First-principles data

## Hf₆IrSb₂ in P31m, #157, Pb_Sb defect, 1/6 substitution
PBEsol results
density of states within about 0.4 eV of the Fermi energy: 0.686 states/eV per atom

## AuTaS₃ in Cmcm, #63
PBEsol results
density of states within about 0.4 eV of the Fermi energy: 0.072 states/eV per atom

## CaCu₆Si₂ in P4/mmm, #123, Pb_Si defect, 1/8 substitution
PBEsol results
density of states within about 0.4 eV of the Fermi energy: 0.304 states/eV per atom

## Al₂W₅ in R3̄m, #166
rMS-RPBEl results
density of states within about 0.4 eV of the Fermi energy: 0.713 states/eV per atom

## Ir2Ni4GaSi in P-4m2
r2SCAN results
density of states within about 0.4 eV of the Fermi energy: 0.731 states/eV per atom
electron spin polarization in an energy window around EF: -50.29 %
highest spin moment of any atom: 0.818 Bohr magnetons

## HfTaSnS₆ in P3m1, #156
HISS results
density of states within about 0.4 eV of the Fermi energy: 0.181 states/eV per atom

## CaMg4Ge3 in P4/mmm
HSE03 results
density of states within about 0.4 eV of the Fermi energy: 0.153 states/eV per atom

## Hf₄ZnInN₂ in P6̄m2, #187, Ni_Zn defect, 1/4 substitution
r2SCAN results
density of states within about 0.4 eV of the Fermi energy: 0.326 states/eV per atom

## Sr₉Al₈SnSi₁₈ in C2/m, #12, widely separated impurity pair
r2SCAN results
density of states within about 0.4 eV of the Fermi energy: 0.187 states/eV per atom
pair association energy (negative favors association): 0.104 eV

## TaSnSe₂ in P6₃/mmc, #194
r2SCAN+SOC results
remark: doubtful
density of states within about 0.4 eV of the Fermi energy: 0.378 states/eV per atom

## Mg₄In₃ in P6₃/m, #176, Si_In defect, dopant: Si, 16.7%
r2SCAN results
density of states within about 0.4 eV of the Fermi energy: 0.393 states/eV per atom

## YPd2Al in P63/mmc, neutral Al-on-Y antisite, 32-atom cell
PBEsol results
density of states within about 0.4 eV of the Fermi energy: 0.516 states/eV per atom

## Y₂Au₃Al₄Sn in C222, #21, Ga_Al defect (site 1 of 3), 1/12 substitution
BEEF-vdW results
density of states within about 0.4 eV of the Fermi energy: 0.321 states/eV per atom

## Nb₃Te in Pm3̄n, #223, Li_Nb defect, dopant: Li, 8.33%
PBEsol results
density of states within about 0.4 eV of the Fermi energy: 0.593 states/eV per atom

## Zr₆BiSb in Pm3̄, #200, Sn_Sb defect, 1/8 substitution
HSE06 results
remark: doubtful: the cells may differ in a second way, such as a distortion that only some of them made, so their differences needn't come from the stated change
density of states within about 0.4 eV of the Fermi energy: 0.950 states/eV per atom

## MgSnIn₄S₈ in R3m, #160
MGGAC results
density of states within about 0.4 eV of the Fermi energy: 0.148 states/eV per atom

## Ru2NiAg in Cmmm, In substituting for Ru, 1 in 18
r2SCAN results
density of states within about 0.4 eV of the Fermi energy: 1.274 states/eV per atom

## HfZr₃Bi₄ in Pmmn, #59, Hf_Zr⁰ defect (next to 6 Bi, 2 Hf and 2 Zr), supercell size: 32 atoms
rVV10 results
density of states within about 0.4 eV of the Fermi energy: 0.605 states/eV per atom

## BaAu₂Ga₂ in P4/nmm, #129, In_Ga defect (4-fold site), 1/16 substitution
HSE06 results
density of states within about 0.4 eV of the Fermi energy: 0.442 states/eV per atom

## WMo₂VSe₈ in Pmm2, #25
HSE06 results
density of states within about 0.4 eV of the Fermi energy: 0.248 states/eV per atom

## SnSi₄Ge₅ in R3m, #160
HSE06 results
density of states within about 0.4 eV of the Fermi energy: 0.027 states/eV per atom

## Mg5Y3 in Cmmm, Zn substituting for Mg (site 3 of 3), 1 in 20
PBEsol results
density of states within about 0.4 eV of the Fermi energy: 0.824 states/eV per atom

## Ca₂Au₃Zn₄Sn in C222, #21, Ni_Au defect (8-fold site), 1/9 substitution
r2SCAN results
density of states within about 0.4 eV of the Fermi energy: 0.395 states/eV per atom

## Sn₃Si₅Ge₈ in R3m, #160, P_Ge defect (site 4 of 8), dopant: P, 12.5%
PBEsol results
density of states within about 0.4 eV of the Fermi energy: 0.138 states/eV per atom

## SrPd₄In₆ in I4̄2m, #121
r2SCAN+D3(BJ)-ATM results
density of states within about 0.4 eV of the Fermi energy: 0.424 states/eV per atom

## Ca₂Ir₅B₄ in Fmmm, #69, Vac_Ir⁰ defect (site 1 of 3), supercell size: 44 atoms
rev-vdW-DF2 results
density of states within about 0.4 eV of the Fermi energy: 0.223 states/eV per atom

## Ca₄AuGa₃ in Pmm2, #25, Au_Ga⁰ defect (site 2 of 3), supercell size: 32 atoms
HISS results
density of states within about 0.4 eV of the Fermi energy: 0.531 states/eV per atom

## ScCu₉Ga₂ in C2/m, #12, Cd_Ga defect, 1/6 substitution
PBEsol results
density of states within about 0.4 eV of the Fermi energy: 0.467 states/eV per atom

## Zr₃Hf₂TiGe₂P in Amm2, #38
PBEsol results
density of states within about 0.4 eV of the Fermi energy: 0.442 states/eV per atom
mixing enthalpy with respect to P6̄2m Zr₃Ti₃Ge₂P and P6̄2m Zr₃Hf₃Ge₂P: 6.827 meV per atom

## HfZr₄Zn₅ in P4/mmm, #123
HSE06 results
density of states within about 0.4 eV of the Fermi energy: 0.300 states/eV per atom

## MgIn₅Se₈ in I4̄m2, #119, Vac_In⁰ defect (4-fold site), supercell size: 28 atoms
LDA results
density of states within about 0.4 eV of the Fermi energy: 0.535 states/eV per atom

## Ti₂ZnGa in P4/mmm, #123, Pb_Ga defect, 1/8 substitution
HSE06 results
density of states within about 0.4 eV of the Fermi energy: 0.610 states/eV per atom